First-principles data

amorphous SiO2 after drying, with 1.4 free OH/nm² and exposed, strained Si centers, C atom (bonded to 3 H and N; one of 2 alike) of intact adsorbed HNMe2, adsorption density 0.69 nm⁻² | r2SCAN+rVV10 (remark: one small patch, and a learned potential made the glass; the surface is metastable, as it has a lower form) | bond distance R(C–H): 1.09 Å | bond distance R(C–N): 1.49 Å | Δz above the uppermost heavy atom of the adsorbate-free surface: 0.8 Å
TiN(111) with a mixed O/OH termination (O:OH = 2:1) filling all sites of the next N layer, C atom (in C6H19N2Si, which has no bond to the surface; bonded to 3 H and N; C-N 1.49 Å; one of 3 alike) of reacted SiMe2(NMe2)2 (turned into C6H19N2Si (with H from the slab, with no bond to the surface)), adsorption density 1.08 nm⁻² | r2SCAN+rVV10 (remark: an idealized termination; other products may be lower) | bond distance R(C–H): 1.09 Å | Δz above the uppermost heavy atom of the adsorbate-free surface: 2.6 Å